First-principles data

[PBEsol] In₂AlN₃ (space group Cmc2₁, no. 36), -3% strain applied along the [010] axis: longest distance from In to its first shell of neighbours = 2.159 Å, mean transverse strain = 0.911 %
[r2SCAN] In2VPO8 (space group Amm2), +1.2% biaxial strain in the (001) plane: longest distance from In to its first shell of neighbours = 2.283 Å, strain normal to the (001) plane = -1.073 %
[PBE] YSc₂InN₄ (space group P2/m, no. 10), +0.5% strain applied along the [001] axis: longest distance from In to its first shell of neighbours = 2.436 Å, mean transverse strain = -0.108 %
[PBE] In3AlN4 (space group Pm), -2.25% uniaxial strain along [010]: longest distance from In to its first shell of neighbours = 2.239 Å, mean transverse strain = 0.610 %
[PBEsol] Zr₄Co₂In₅ (space group P2/m, no. 10), ε_biax = +3% in the (001) plane: longest distance from In to its first shell of neighbours = 3.352 Å, strain normal to the (001) plane = -2.051 %
[PBE] Mg₂AuIn (space group Pmm2, no. 25), ε_biax = -2% in the (010) plane: longest distance from In to its first shell of neighbours = 3.392 Å, strain normal to the (010) plane = 1.529 %
[PBEsol] thortveitite-type In2Ge2O7 (space group C2/m), -0.5% uniaxial strain along [001]: longest distance from In to its first shell of neighbours = 2.212 Å, mean transverse strain = 0.173 %
[PBEsol] ScInN₂ (space group Cm, no. 8), -3.6% strain applied along the [100] axis: longest distance from In to its first shell of neighbours = 2.366 Å, mean transverse strain = 1.166 %